DFT results

RPBE gives an N dangling bond (backed by two Si) near the interface of Si3N4 on Si(001) (3.0 Å into the amorphous Si3N4 from interface 1, total charge 0, reaction: N-H + H′2 → N-H′ + HH′) (remark: one path at one site in one model; the products have a lower arrangement; not checked against measurements) a ΔE of the final state (reference: passivated site alone at q = 0 and free H2) of 1.07 eV.
rev-vdW-DF2 predicts that Ir(CH2CHCH2)3 on the (111) surface of iridium precovered with 1.9 CH2CHCH2 species per nm² (A = 1.61 nm²) has a total net Bader charge summed over the adsorbate atoms of 0.00 e, a work-function difference between the surface with and without the adsorbate of -0.70 eV and a highest harmonic wavenumber of the adsorbate of 3122 cm-1.
DFT-LDA predicts that monoclinic (P21/c) ZrO2 with La on 6.25% of cation sites and Cl on 3.12% of anion sites (stress-free, Zr30La2O62Cl2 SQS supercell, one configuration) (remark: not checked against measurements) has a shortest pseudocubic lattice parameter of 5.126 Å, an intermediate pseudocubic lattice parameter of 5.233 Å and a length of the longest pseudocubic cell edge of 5.267 Å.
ωB97M-V/C-PCM//B3LYP-D4 predicts that the aqueous oxidation of the Si-Ge bond of Si(OH)3-Ge(GeH3)3 (a cluster model of SiGe) by peracetic acid (3 further explicit waters, etchant at 1 mol/L, multistep oxidation) (remark: this method missed its lab check) has a relative Gibbs energy of the pre-reactive complex (25 °C, separated reactants as zero) of 24.9 kJ mol⁻¹, a free energy of TS1 (Si–O formation with H transfer) relative to the isolated reactants at 25 °C of 93.0 kJ mol⁻¹, a G_rel of the 1st intermediate (adduct, T = 25 °C, referenced to separated reactants) of 76.4 kJ mol⁻¹, a Gibbs energy ΔG of the 2nd intermediate (addition complex) relative to the infinitely separated reactants at 25 °C of 50.5 kJ mol⁻¹, a G_rel(TS3) referenced to separated reactants, Ge-O bond making, Si-Ge and O-O bond breaking plus H transfer, 25 °C of 75.7 kJ mol⁻¹ and a Gibbs free energy change from the separated reactants to the product complex at 25 °C of -435.7 kJ mol⁻¹.
r2SCAN+rVV10 gives a freestanding (0001)-oriented film of wurtzite GaN (P63mc, 6 cation layers thick) (2×2 surface unit cell, area 35 Å², 2 F⁻ added to the positively charged face and an equal number of H⁺ to the negatively charged face) (remark: not checked against measurements) an average metal–nitrogen bond distance for N bonded to 3 cations at the negatively poled surface of 1.86 Å, an avg. N Bader charge (bound to 3 cations, negative polar face) of -1.56 e, a d_avg(NH–cation) for 3-fold coordination at the negative polar surface of 1.95 Å and an average Bader charge q_B of NH bridging 3 cations on the negatively polarised face of -1.08 e.
DD-PBE0 on HSE06 geometries gives a W-for-Hf substitution paired with a Sr-for-Hf substitution (W(Hf)–Sr(Hf)) in monoclinic HfO2 (charge -2, spin 1, about C1 symmetry, nucleus: O with 1 W at 1.97 Å, 1 Hf at 2.00 Å and 1 Sr at 2.43 Å, 1.97 Å from the atom with the most spin) an isotropic ¹⁷O hyperfine constant A_iso of 0.92 MHz, a ¹⁷O dipolar hyperfine coupling T (A∥ = a_iso + 2T) of -2.77 MHz, an e²qQ/h for ¹⁷O of -3.00 MHz and an integrated spin magnetization in the atom's Voronoi volume of 0.070 electrons.
r2SCAN+rVV10 on r2SCAN geometries predicts that one impact of a neutral 15 eV Ar atom on initially bare Si(100), with buckled dimers (p(2×2)), after adding 10.2 Cl per nm² (incident along the normal, aimed at a point 0.1 Å from the highest Si atom, on a line that passes 1.85 Å from Cl 1.0 Å above the top and 0.10 Å from Si at the top, slab at 0 K) (remark: not checked against measurements; one trajectory, not a mean) has a ΔE from the pre-impact slab and free projectile to the relaxed slab and everything that left it, at rest of 2.85 eV.
r2SCAN on r2SCAN+rVV10 geometries gives a C atom (bonded to 3 H and N; one of 8 alike) of intact adsorbed Ti(NMe2)4 on clean C54-TiSi2(001) slab (adsorbate coverage of 0.64 per nm²) (remark: the thin slab distorts; the surface is metastable, as it has a lower form; partly dissociated, with a bond stretched by over 18%) a ground-state Bader charge of C of 0.35 e, a final-state Bader charge of C, including the core-hole charge of -0.79 e, an increase in the adsorbate's Bader electron population with the core hole (an overestimate of the charge transfer) of 0.52 and a CLS_max − CLS_min for C 1s over like atoms (initial state) of 0.46 eV.